Simulation summary

Crystal, Space group, System, Method, Remark, E_vac − EF [eV]
intermetallic Pt₂NiCuAl₆ (0 1 0), "Cm, No. 8", 6.2-Å-thick slab, GAM, -, 4.46
AcSbOSe₂, "P4/nmm, No. 129", "two-dimensional crystal, 2-layer slab", LDA, -, 5.19
InSbSe3, -, "Ti substituting for In in a sheet, 1 in 4", EV93, doubtful, 4.44
Au2GaTe3, Cc, "(010) surface, 19.7 Å film", HSE, -, 5.34
intermetallic MoIr₂Co (1 0 0), "I4/mmm, No. 139", 5.7-Å-thick slab, HSE, -, 4.97
MgY3N, -, "(10-10) film, about 8 Å thick ({211} on the underlying cubic axes), with Lu for the outermost Y", GGA-PBEsol, -, 3.07
SnGeSe4, -, "Bi substituting for Sn in a sheet, 1 in 4", LDA, -, 6.08
intermetallic MoFe₂Al (1 1 0), "Fm3̄m, No. 225", 6.1-Å-thick slab, r²SCAN, not the ground state; doubtful, 4.61
intermetallic RhCoNiAl₃ (1 1 0), "P4mm, No. 99", 6.2-Å-thick slab, r²SCAN, doubtful, 4.85
ordered Hf₀.₅Ti₀.₅N (0 0 1), "I4₁/amd, No. 141", 6.5-Å-thick slab, LDA, -, 2.59
intermetallic Ir₄Ni (101̄1), "R3̄m, No. 166", 9.3-Å-thick slab, LDA, -, 5.32
Ti2Au, I4/mmm, "(001) surface, 22.3 Å film", vdW-DF-cx, -, 4.18
intermetallic AgInBi (1 1 0), "F4̄3m, No. 216", 9.6-Å-thick slab, r²SCAN, -, 4.12
hafnium oxide (Hf₂O), -, "(001) thin film, ~8 Å thick, outermost Hf replaced by Zr", r²SCAN, -, 3.22
intermetallic Co₂PdNi₂, -, "(101̄1) thin film, ~9 Å thick, indexed on the ordered crystal's axes, outermost Pd replaced by Ru", GGA-PBEsol, -, 4.87
hafnium zirconium titanium nitride (Hf₂ZrTiN₂), "Amm2, No. 38", "(0 1 0) face, 15.0-Å-thick slab", LDA, -, 3.79
lanthanum cobalt arsenide (LaCoAs₂), "P4/nmm, No. 129", "(1 0 1) face, 10.9-Å-thick slab", r²SCAN, doubtful, 4.18
magnesium indium arsenide (MgIn₂As₂), -, "(101̄0) thin film, ~10 Å thick, indexed on the ordered crystal's axes, outermost In replaced by Ga", r²SCAN, -, 5.30
intermetallic AuZn₂Ga (1 1 0), "P4/mmm, No. 123", 7.4-Å-thick slab, GGA-PBEsol, -, 4.49
LaRhPdP2, -, "(100) film, about 8 Å thick (on the ordered crystal's own axes)", vdW-DF3-opt2, -, 4.33
intermetallic V₁₁Mo (0 0 1), "Immm, No. 71", 12.6-Å-thick slab, r²SCAN, -, 4.85
intermetallic DyNiIn₂ (0 0 1), "Cmcm, No. 63", 7.4-Å-thick slab, GGA-PBEsol, -, 4.00
yttrium antimonide (Y₂Sb), "P4/nmm, No. 129", "(1 0 0) face, 4.4-Å-thick slab", GGA-PBEsol, -, 3.24
CaMn₂NP (1 0 0), "Cmcm, No. 63", 3.6-Å-thick slab, HSE, -, 2.89